First-principles data

Ga-doped MgZnO2 (Pmc2₁) with 3.12% of the Mg sites replaced by Ga (6.6×10²⁰ cm⁻³), ordered alloy, periodic array of neutral dopants, at the undoped r2SCAN lattice, no spin-orbit coupling
functional: r²SCAN
remark: the same calculation in HSE06 missed its lab check
conductivity effective mass along a for the undoped host with rigid bands filled to the same electron concentration: 0.429 mₑ
optical (conductivity) effective mass of electrons in the b direction (undoped host, RBA, same carrier density): 0.448 mₑ
electron optical mass parallel to c for the rigid-band host at equal carrier concentration: 0.439 mₑ

Ga_Zn-doped MgZnO2 (Pmc21) at 6.25% site fraction, 1.3×10²¹ Ga/cm³, ordered alloy, periodic array of neutral dopants, at the undoped r2SCAN lattice, no spin-orbit coupling
functional: LAK on r2SCAN geometries
remark: the same calculation in HSE06 missed its lab check
conductivity effective mass along a for the undoped host with rigid bands filled to the same electron concentration: 0.496 mₑ
optical (conductivity) effective mass of electrons in the b direction (undoped host, RBA, same carrier density): 0.514 mₑ
electron optical mass parallel to c for the rigid-band host at equal carrier concentration: 0.505 mₑ